When In3Ag12Cu in P4/mmm is calculated with DFT (r2SCAN), the interband ε2 (3 eV) is 6.1 and the interband ε2 (5 eV) is 3.3.
We ran DFT (r2SCAN) on CuScSi in Pnma and found that its interband ε2 (0.5 eV) is 32, its interband ε2 (0.75 eV) is 34, its interband ε2 (1 eV) is 30, its interband ε2 (1.25 eV) is 21, its interband ε2 (1.5 eV) is 24 and its interband ε2 (2 eV) is 20.
We ran DFT (r2SCAN) on Au6La2Sr in P6/mmm and found that its interband ε2 (3 eV) is 4.8 and its interband ε2 (5 eV) is 6.1.
When InCuRhMg in F-43m is calculated with DFT (r2SCAN), the interband ε2 (0.5 eV) is 53, the interband ε2 (0.75 eV) is 18, the interband ε2 (1 eV) is 6.6, the interband ε2 (1.25 eV) is 3.6, the interband ε2 (1.5 eV) is 4.8 and the interband ε2 (2 eV) is 7.7.
When FeMoV4 in P4/mmm is calculated with DFT (r2SCAN), the interband ε2 (3 eV) is 23 and the interband ε2 (5 eV) is 10.
We ran DFT (r2SCAN) on Sn4Au2Ir in C2/m and found that its interband ε2 (0.5 eV) is 71, its interband ε2 (0.75 eV) is 58, its interband ε2 (1 eV) is 34, its interband ε2 (1.25 eV) is 29, its interband ε2 (1.5 eV) is 27 and its interband ε2 (2 eV) is 22.
When SnYb2 in P63/mmc is calculated with DFT (r2SCAN), the interband ε2 (0.5 eV) is 40, the interband ε2 (0.75 eV) is 36, the interband ε2 (1 eV) is 23, the interband ε2 (1.25 eV) is 19, the interband ε2 (1.5 eV) is 16 and the interband ε2 (2 eV) is 19.
When Nb5Ge3B in P63/mcm is calculated with DFT (r2SCAN), the interband ε2 (3 eV) is 15 and the interband ε2 (5 eV) is 13.
We ran DFT (r2SCAN) on Al18V2Mg3 in Fd-3m and found that its interband ε2 (3 eV) is 27 and its interband ε2 (5 eV) is 6.0.
When PdAs in P63/mmc is calculated with DFT (r2SCAN), the interband ε2 (0.5 eV) is 70, the interband ε2 (0.75 eV) is 46, the interband ε2 (1 eV) is 41, the interband ε2 (1.25 eV) is 33, the interband ε2 (1.5 eV) is 25 and the interband ε2 (2 eV) is 12.
When ordered YTe0.75Se0.25 in Cmmm is calculated with r2SCAN+rVV10, the interband ε2 (0.5 eV) is 25, the interband ε2 (0.75 eV) is 30, the interband ε2 (1 eV) is 29, the interband ε2 (1.25 eV) is 16, the interband ε2 (1.5 eV) is 11 and the interband ε2 (2 eV) is 6.1.
When Ir3ZrY2 in P-3m1 is calculated with DFT (r2SCAN), the interband ε2 (3 eV) is 9.9 and the interband ε2 (5 eV) is 11.
When NbCd3 in Pm-3m is calculated with DFT (r2SCAN), the interband ε2 (3 eV) is 11 and the interband ε2 (5 eV) is 21.
We ran DFT (r2SCAN) on Zn4PdBa2Si3 in P-4m2 and found that its interband ε2 (3 eV) is 17 and its interband ε2 (5 eV) is 7.1.
When Pt2Pd6Mo in C2/m is calculated with DFT (r2SCAN), the interband ε2 (3 eV) is 15 and the interband ε2 (5 eV) is 5.1.
We ran DFT (r2SCAN) on Zr9TiIn2 in P4/mmm and found that its interband ε2 (3 eV) is 14 and its interband ε2 (5 eV) is 6.5.
When Ga5PtPdBa in Imm2 is calculated with DFT (r2SCAN), the interband ε2 (0.5 eV) is 39, the interband ε2 (0.75 eV) is 46, the interband ε2 (1 eV) is 46, the interband ε2 (1.25 eV) is 38, the interband ε2 (1.5 eV) is 33 and the interband ε2 (2 eV) is 21.
We ran DFT (r2SCAN) on CaNi4In2 in I4/mcm and found that its interband ε2 (3 eV) is 10 and its interband ε2 (5 eV) is 5.7.
When Zr6SiAs2 in P-62m is calculated with DFT (r2SCAN), the interband ε2 (3 eV) is 8.8 and the interband ε2 (5 eV) is 8.7.
We ran DFT (r2SCAN) on Al2ZnAu2La in P-3m1 and found that its interband ε2 (0.5 eV) is 43, its interband ε2 (0.75 eV) is 33, its interband ε2 (1 eV) is 27, its interband ε2 (1.25 eV) is 24, its interband ε2 (1.5 eV) is 21 and its interband ε2 (2 eV) is 19.
When Ta3ZnCa4N8 in R-3m is calculated with DFT (r2SCAN), the interband ε2 (0.5 eV) is 3.4, the interband ε2 (0.75 eV) is 0.74, the interband ε2 (1 eV) is 0.32, the interband ε2 (1.25 eV) is 0.94, the interband ε2 (1.5 eV) is 1.3 and the interband ε2 (2 eV) is 1.7.
We ran DFT (r2SCAN) on Zn3RhCa2 in R-3m and found that its interband ε2 (0.5 eV) is 82, its interband ε2 (0.75 eV) is 46, its interband ε2 (1 eV) is 29, its interband ε2 (1.25 eV) is 28, its interband ε2 (1.5 eV) is 21 and its interband ε2 (2 eV) is 13.
We ran DFT (r2SCAN) on RhV11 in Immm and found that its interband ε2 (3 eV) is 23 and its interband ε2 (5 eV) is 8.5.
We ran DFT (r2SCAN) on Cu2Pd3Ba in P6/mmm and found that its interband ε2 (3 eV) is 11 and its interband ε2 (5 eV) is 6.3.